First-principles data

Task: estimate the PBEsol result for MnHg3Se4 (P-43m) (remark: without LO-TO splitting).
Answer: highest zone-center phonon 214 cm⁻¹

Task: estimate the rVV10 result for C14H24N2NiO15P4 (C2/c) (at 1.5 GPa) (remark: without LO-TO splitting).
Answer: highest zone-center phonon 3255 cm⁻¹

Task: estimate the PET-OMAD-S (machine-learned potential) result for AgIn$_5$ (P4/mmm) (remark: without LO-TO splitting).
Answer: highest zone-center phonon 116 cm⁻¹

Q: What does HSE06 give for NpAl$_3$ (Pm$\bar{3}$m) (+4.5% uniaxial strain along [110], other dimensions held) (remark: not the ground state; doubtful; without LO-TO splitting)?
A: The highest zone-center phonon is 272 cm⁻¹.

Q: What does PBEsol give for Si$_3$CSe$_8$ (C2) (remark: without LO-TO splitting)?
A: The highest zone-center phonon is 636 cm⁻¹.

Q: What does PBEsol give for Pd$_5$P (Cmme) (remark: without LO-TO splitting)?
A: The highest zone-center phonon is 245 cm⁻¹.

Task: estimate the rVV10 result for C$_{28}$H$_{16}$S$_2$ (P2$_1$/c) (remark: without LO-TO splitting).
Answer: highest zone-center phonon 3177 cm⁻¹

Q: What does MACE-MPA-0 (machine-learned potential) give for Co$_5$Zn$_3$ (Cmmm) (remark: without LO-TO splitting)?
A: The highest zone-center phonon is 258 cm⁻¹.

Q: What does PET-OMat-S (machine-learned potential) give for Mo$_7$RhNi$_2$ (P3m1) (remark: without LO-TO splitting)?
A: The highest zone-center phonon is 241 cm⁻¹.

Task: estimate the PET-MAD-S 1.6 (machine-learned potential) result for ordered Ba$_{0.5}$Sr$_{0.5}$AgSb (P$\bar{3}$m1) (remark: without LO-TO splitting).
Answer: highest zone-center phonon 147 cm⁻¹

Q: What does r²SCAN give for MnFe3C4 (Pmm2) (remark: without LO-TO splitting)?
A: The highest zone-center phonon is 768 cm⁻¹.

Task: estimate the HSE06 result for ZrScP$_4$ (P6/mmm) (remark: without LO-TO splitting).
Answer: highest zone-center phonon 249 cm⁻¹

Q: What does PET-MAD-S 1.6+D3(BJ) (machine-learned potential) give for CuAl$_2$PSe$_2$ (I$\bar{4}$m2) (remark: without LO-TO splitting)?
A: The highest zone-center phonon is 442 cm⁻¹.

Task: estimate the r2SCAN+D3(BJ) result for C$_{20}$H$_{14}$F$_4$O$_4$ (P$\bar{1}$) (remark: without LO-TO splitting).
Answer: highest zone-center phonon 3242 cm⁻¹

Q: What does SevenNet-0+D3(BJ) (machine-learned potential) give for BeMg$_2$SeTe$_2$ (Imm2) (remark: without LO-TO splitting)?
A: The highest zone-center phonon is 433 cm⁻¹.

In the lab, C (diamond, Fd-3m) shows a highest zone-centre phonon of 1332 cm⁻¹ (single crystal, Raman).
Task: estimate the r²SCAN result for M-carbon (C) (remark: without LO-TO splitting).
Answer: highest zone-center phonon 1409 cm⁻¹

Task: estimate the PET-OMat-S (machine-learned potential) result for Zr$_3$Ti$_3$Sn$_2$Pb (P$\bar{6}$2m) (remark: without LO-TO splitting).
Answer: highest zone-center phonon 257 cm⁻¹

Task: estimate the SevenNet-l3i5 (machine-learned potential) result for LaCoAl$_4$ (Cmcm) (remark: without LO-TO splitting).
Answer: highest zone-center phonon 374 cm⁻¹

Q: What does PET-OMat-S (machine-learned potential) give for FeZnZr$_2$O$_6$ (R3) (remark: without LO-TO splitting)?
A: The highest zone-center phonon is 627 cm⁻¹.

Task: estimate the PET-OMat-S (machine-learned potential) result for V$_3$Cr$_3$Ge$_2$ (Pmm2) (remark: without LO-TO splitting).
Answer: highest zone-center phonon 321 cm⁻¹

Q: What does PET-OMat-S (machine-learned potential) give for Fe$_6$Al$_2$PN (C2/m) (remark: without LO-TO splitting)?
A: The highest zone-center phonon is 542 cm⁻¹.

Task: estimate the rVV10 result for CoMnO$_2$F$_2$ (Cmmm) (remark: not the ground state; without LO-TO splitting).
Answer: highest zone-center phonon 653 cm⁻¹

Task: estimate the Stillinger-Weber (force field) result for Cd$_3$Zn$_3$SSe$_5$ (Cm) (remark: without LO-TO splitting).
Answer: highest zone-center phonon 367 cm⁻¹

Q: What does PET-OMat-S (machine-learned potential) give for Be2NiPdO6 (R3) (remark: without LO-TO splitting)?
A: The highest zone-center phonon is 795 cm⁻¹.